We ran HSE06 on tetragonal Al₄IrRh₃ (space group P4/mmm, no. 123) and found that its lowest optical-branch frequency at the BZ center (negative for an imaginary mode) is 86.40 cm^-1. When Cr5Fe (space group Cmmm) is calculated with MEAM (force field), the lowest optical-branch frequency at the BZ center (negative for an imaginary mode) is 137.4 cm^-1. We ran PBEsol on Mg4LaGe3 (space group P4/mmm) and found that its lowest optical-branch frequency at the BZ center (negative for an imaginary mode) is 68.29 cm^-1. When Ta3NbW2Co2 (space group Pmm2) is calculated with MACE-MPA-0 (machine-learned potential), the lowest optical-branch frequency at the BZ center (negative for an imaginary mode) is 82.26 cm^-1. When monoclinic CdLiKSe₂ (space group C2/m, no. 12) is calculated with PBEsol, the lowest optical-branch frequency at the BZ center (negative for an imaginary mode) is 34.19 cm^-1, the mean electronic dielectric constant ε∞ is 4.911 and the mean long-wavelength refractive index is 2.216. When CsCoS2 (space group R3m) is calculated with MACE-MPA-0 (machine-learned potential), the lowest optical-branch frequency at the BZ center (negative for an imaginary mode) is 67.59 cm^-1. When rhombohedral Pb₄N₂BrI (space group R3̄m, no. 166) is calculated with MACE-MPA-0 (machine-learned potential), the lowest optical-branch frequency at the BZ center (negative for an imaginary mode) is 15.03 cm^-1. We ran LDA on PbAs2S4 (space group R-3m) and found that its lowest optical-branch frequency at the BZ center (negative for an imaginary mode) is 51.46 cm^-1. We ran MACE-MPA-0 (machine-learned potential) on orthorhombic Ni₂Y₂Si (space group Immm, no. 71) and found that its lowest optical-branch frequency at the BZ center (negative for an imaginary mode) is 122.7 cm^-1. When Ga2B2NAs3 (space group Amm2) is calculated with HSE06, the lowest optical-branch frequency at the BZ center (negative for an imaginary mode) is -565.4 cm^-1. We ran MACE-MPA-0 (machine-learned potential) on Hf3Cr2C2N3 (space group R3m) and found that its lowest optical-branch frequency at the BZ center (negative for an imaginary mode) is 76.72 cm^-1. When cubic Au₃Ti (space group Pm3̄m, no. 221) is calculated with PBEsol, the lowest optical-branch frequency at the BZ center (negative for an imaginary mode) is 58.79 cm^-1.